With r2SCAN, we obtain for near-interface Si dangling bond (back bonds: 2 Si, 1 O) in HfO2 on Si(001) (0.6 Å into the Si from interface 2, the lower (001) face of Si against HfO2, total charge 0, reaction: Si• + H2O → Si-OH + H) (remark: one path at one site in one model; the released atom ends up bonded, not free; more than one step, with one saddle converged; not checked against measurements) an E_TS relative to neutral DB + H2O(g) of 0.41 eV.